First-principles data

[optB88-vdW] Re1 S6 W2 [Cm]: density of states N(E) averaged over approximately EF ± 0.2 eV = 0.537 states/eV per atom
[r2SCAN meta-GGA] Co1 Fe1, (001) slab, about 8 Å thick ({110} on the underlying cubic axes), with Mn for the outermost Fe: density of states N(E) averaged over approximately EF ± 0.2 eV = 0.858 states/eV per atom, spin polarization near the Fermi level = -58.17 %, maximum local spin moment = 3.489 μ_B
[DFT (PBE)] Fe2 Pd1 Pt1(110) slab [P4/mmm], 5.8 Å film: density of states N(E) averaged over approximately EF ± 0.2 eV = 0.923 states/eV per atom, spin polarization near the Fermi level = -67.21 %, maximum local spin moment = 3.163 μ_B
[vdW-DF2] Mn2CoPd [P4/mmm]: density of states N(E) averaged over approximately EF ± 0.2 eV = 0.463 states/eV per atom, average band velocity magnitude at EF = 3.748 10⁵ m/s, spin polarization near the Fermi level = 50.40 %, maximum local spin moment = 3.568 μ_B
[DFT-LDA] Co1 Cu1 V1(100) slab [I4mm], 7.5 Å film: density of states N(E) averaged over approximately EF ± 0.2 eV = 1.280 states/eV per atom, spin polarization near the Fermi level = -2.79 %, maximum local spin moment = 1.195 μ_B
[DFT (PBE)] NiCoO2 [R-3m], (11-20) surface, 5.6 Å film: density of states N(E) averaged over approximately EF ± 0.2 eV = 0.818 states/eV per atom
[r2SCAN meta-GGA] Nb2 O8 V1 W1(010) slab [Cmm2], 3.4 Å film (remark: not the ground state): density of states N(E) averaged over approximately EF ± 0.2 eV = 0.194 states/eV per atom, spin polarization near the Fermi level = -1.61 %, maximum local spin moment = 1.884 μ_B
[r2SCAN meta-GGA] D023 zirconium trialuminide(100) slab, 6.0 Å film: density of states N(E) averaged over approximately EF ± 0.2 eV = 0.602 states/eV per atom
[DFT (PBEsol)] rock-salt ZrN [Fm-3m], (001) surface, 20.5 Å film: density of states N(E) averaged over approximately EF ± 0.2 eV = 0.346 states/eV per atom
[DFT (PBE)] tungsten monophosphide (WP), (100) slab, about 9 Å thick, with C for the outermost P: density of states N(E) averaged over approximately EF ± 0.2 eV = 0.607 states/eV per atom
[r2SCAN meta-GGA] Co1 Mo2 S4 [C2/m]: density of states N(E) averaged over approximately EF ± 0.2 eV = 0.394 states/eV per atom
[DFT (PBEsol)] Mo1 Ru1(11-20) slab [P-6m2], 4.1 Å film: density of states N(E) averaged over approximately EF ± 0.2 eV = 1.341 states/eV per atom
[r2SCAN meta-GGA] fluorite-type lutetium dihydride [Fm-3m]: density of states N(E) averaged over approximately EF ± 0.2 eV = 0.178 states/eV per atom, average band velocity magnitude at EF = 7.746 10⁵ m/s
[PBE+D3(BJ)] CdI2-type titanium(IV) telluride, free-standing 2D crystal, 1 layer: density of states N(E) averaged over approximately EF ± 0.2 eV = 0.496 states/eV per atom
[DFT (PBEsol)] theta-Al2Cu [I4/mcm]: density of states N(E) averaged over approximately EF ± 0.2 eV = 0.347 states/eV per atom
[r²SCAN+D3(BJ)] As2 C2 Te1 [P-3m1], free-standing 2D crystal, 2 layers: density of states N(E) averaged over approximately EF ± 0.2 eV = 0.203 states/eV per atom
[DFT (PBE)] ordered Hf0.5Ti0.5Ge [Amm2]: density of states N(E) averaged over approximately EF ± 0.2 eV = 0.461 states/eV per atom, average band velocity magnitude at EF = 4.132 10⁵ m/s
[r2SCAN meta-GGA] Ta4NbC5 [C2/m], (100) surface, 4.6 Å film: density of states N(E) averaged over approximately EF ± 0.2 eV = 0.371 states/eV per atom
[DFT (PBEsol)] Si4 Ta1 Ti1(010) slab [Amm2], 5.3 Å film: density of states N(E) averaged over approximately EF ± 0.2 eV = 0.639 states/eV per atom
[DFT (PBE)] L21 VCo2Sn: density of states N(E) averaged over approximately EF ± 0.2 eV = 0.937 states/eV per atom, average band velocity magnitude at EF = 1.632 10⁵ m/s, spin polarization near the Fermi level = 86.66 %, maximum local spin moment = 1.050 μ_B
[DFT (PBE)] Au1 In1 Sn1(001) slab [C2/m], 11.6 Å film: density of states N(E) averaged over approximately EF ± 0.2 eV = 0.453 states/eV per atom
[DFT (PBEsol)] CaHfIrZn [F-43m], (110) surface, 9.4 Å film: density of states N(E) averaged over approximately EF ± 0.2 eV = 0.931 states/eV per atom
[PBE+D3(BJ)] Mo1 S6 Ta1 W1 [Cm], free-standing 2D crystal, 2 layers: density of states N(E) averaged over approximately EF ± 0.2 eV = 0.364 states/eV per atom
[DFT (PBEsol)] Pd [Fm-3m], (111) surface, 6.7 Å film: density of states N(E) averaged over approximately EF ± 0.2 eV = 2.454 states/eV per atom